## fluorinated monoclinic HfO2(001), with 7.6 bridging F per nm², then modified (added HF: 0.9 per nm²), recoil ejection of F from the surface, kick along the outward normal to the F atom, which has 1 F-Hf bond to the surface and is outermost, 1.06 nm² cell at 0 K
r2SCAN meta-GGA results
remark: not checked against measurements
frozen-atom removal energy (to take neutral F far away with every atom frozen): 7.25 eV

## initially clean Si(100)-p(2×2) (asymmetric dimers) with 6.8 HCl/nm² added, recoil ejection of Cl from the surface, outermost Cl atom with 1 Cl-Si bond to the surface, recoil along the outward surface normal, 1.18 nm² cell, 0 K
HSE06 on r2SCAN geometries results
remark: the same calculation in r2SCAN missed its lab check on differences between elements' cohesive energies
frozen-atom removal energy (to take neutral Cl far away with every atom frozen): 4.42 eV

## initially bare Al(111), then modified (added H: 1.2 per nm²), recoil ejection of AlH from the surface, kick along the outward normal to the group AlH as a whole, which has 9 Al-Al and 2 H-Al bonds to the surface and whose Al lies 0.86 Å below the highest atom, 0.83 nm² cell at 0 K
RPBE on r2SCAN geometries results
remark: the same calculation in r2SCAN missed its lab check on differences between elements' cohesive energies
frozen-atom removal energy (to take neutral AlH far away with every atom frozen): 2.83 eV

## Mo(110), with half a layer of O in threefold hollows (2×1), then modified (added F: 7.2 per nm²), recoil ejection of F from the surface, F atom 0.02 Å below the topmost atom, with 3 F-Mo bonds to the surface, recoil along the outward surface normal, 1.12 nm² cell, 0 K
PBEsol on r2SCAN geometries results
remark: the same calculation in r2SCAN missed its lab check on differences between elements' cohesive energies
frozen-atom removal energy (to take neutral F far away with every atom frozen): 5.16 eV

## monolayer MoS2 with 5.7 O per nm² added, recoil ejection of SO2 from the surface, kick along the outward surface normal applied to SO2 as a unit, 2 S-O and 1 S-Mo surface bonds, S 1.18 Å beneath the topmost atom, 1.40 nm² supercell, T = 0 K
RPBE on r2SCAN geometries results
remark: not checked against measurements
frozen-atom removal energy (to take neutral SO2 far away with every atom frozen): 4.23 eV

## Si0.5Ge0.5(100)-(2×1), with one H on each dimer atom, then modified (added HF: 1.6 per nm²), recoil ejection of H from the surface, kick along the outward normal to the H atom, which has 1 H-Ge bond to the surface and is outermost, 1.22 nm² cell at 0 K
PBEsol on r2SCAN geometries results
remark: not checked against measurements
frozen-atom removal energy (to take neutral H far away with every atom frozen): 3.16 eV

## initially bare MgO(100), then modified (O replaced by 2 F: 5.7 per nm²), recoil ejection of MgF from the surface, kick along the outward normal to the group MgF as a whole with ligands that it shared with its neighbours, which has 1 Mg-O, 3 Mg-F and 2 F-Mg bonds to the surface and whose Mg lies 0.16 Å below the highest atom, 1.41 nm² cell at 0 K
r2SCAN+rVV10 on r2SCAN geometries results
remark: not checked against measurements
frozen-atom removal energy (to take neutral MgF far away with every atom frozen): 10.27 eV

## α-cristobalite SiO2(101) (4.9 single Si–OH per nm²) modified with HCl at 4.9 nm⁻², recoil ejection of HCl from the surface, HCl kicked as a whole along the outward surface normal, no covalent bonds to the surface, H 0.34 Å below the highest atom, 1.63 nm² cell, 0 K
r2SCAN+rVV10 on r2SCAN geometries results
remark: not checked against measurements
frozen-atom removal energy (to take neutral HCl far away with every atom frozen): 0.70 eV

## Cl-modified W(110) (1.2 Cl nm⁻² added to the bare surface), recoil ejection of WCl from the surface, kick along the outward normal to the group WCl as a whole with ligands that it shared with its neighbours, which has 10 W-W and 2 Cl-W bonds to the surface and whose W lies 1.91 Å below the highest atom, 0.85 nm² cell at 0 K
PBEsol on r2SCAN geometries results
remark: the same calculation in r2SCAN missed its lab check on differences between elements' cohesive energies
frozen-atom removal energy (to take neutral WCl far away with every atom frozen): 12.08 eV

## reconstructed amorphous Al2O3 with OH, recoil ejection of OH from the surface, outward momentum normal to the surface imparted to the entire OH moiety, attached via 1 O–Al bond with its O lying 0.41 Å beneath the topmost atom, 1.11 nm² simulation cell, 0 K
PBEsol on r2SCAN geometries results
remark: not checked against measurements; a learned potential made the glass
frozen-atom removal energy (to take neutral OH far away with every atom frozen): 6.48 eV

## 4H-SiC(0001), with one OH on each top Si atom, recoil ejection of Si(OH) from the surface, Si(OH) launched as a whole along the outward normal, its Si having 3 bonds to surface C and lying 2.06 Å below the outermost atom, 0.98 nm² surface cell, T = 0 K
r2SCAN+rVV10 on r2SCAN geometries results
remark: not checked against measurements
frozen-atom removal energy (to take neutral Si(OH) far away with every atom frozen): 10.48 eV

## Ge(100)-(2×1), with one OH and one H on each dimer, and every OH on the same side of the row, recoil ejection of GeH from the surface, kick along the outward normal to the group GeH as a whole, which has 3 Ge-Ge bonds to the surface and whose Ge lies 2.12 Å below the highest atom, 1.28 nm² cell at 0 K
RPBE on r2SCAN geometries results
remark: the same calculation in r2SCAN missed its lab check on differences between elements' cohesive energies
frozen-atom removal energy (to take neutral GeH far away with every atom frozen): 4.62 eV

## Cl-modified Cu(111) (13.7 Cl nm⁻² added to the bare surface), recoil ejection of Cu from the surface, Cu atom 1.10 Å below the topmost atom, with 4 Cu-Cl bonds to the surface, recoil along the outward surface normal, 0.66 nm² cell, 0 K
RPBE on r2SCAN geometries results
remark: the same calculation in r2SCAN missed its lab check on differences between elements' cohesive energies
frozen-atom removal energy (to take neutral Cu far away with every atom frozen): 3.97 eV